[r2SCAN+rVV10] Ni3Si(100)/Y2Si2O7(110) junction (remark: this method failed a lab check: work of separation): ideal work of separation (W_sep) = 1.38 J/m^2
[r2SCAN+rVV10] Pt(111)/Bi2O2Se(101) junction, coincidence cell 4 (remark: this method failed a lab check: work of separation): ideal work of separation (W_sep) = 1.33 J/m^2